- UFe2Si2 (space group I4/mmm), (101) surface, ending in half a plane of U over Fe: DFT-r2SCAN surface energy σ 2.0 J m⁻²
- As1 Ba1 F1 Mn1(101) surface (space group No. 129), As-terminated, with MnF beneath: DFT-r2SCAN surface energy σ 0.8 J m⁻²